crystal; space group; system; theory; remark; binding energy of interstitial C to the vacancy (positive if they attract, without zero-point energy) [eV]; binding energy of interstitial C to the vacancy (positive if they attract, with zero-point energy from r2SCAN) [eV]
W; Pm-3n, #223; one carbon atom captured by a single vacancy, energetically most favorable W site, C adjacent to 6 W; r2SCAN+rVV10 on rescaled r2SCAN geometries; not checked against measurements; 1.91; 1.94